Computed values

| Formula | Space group | Functional | Maximum clamped Pockels coefficient r^S [pm/V] | Maximum clamped electro-optic figure of merit n³r [pm/V] | Maximum clamped n³r/ε (ε along the applied field) [pm/V] |
|---|---|---|---|---|---|
| K4Ge2SiTe6 | P1 | at 0 K, r2SCAN | 16.97 | 303.7 | 16.24 |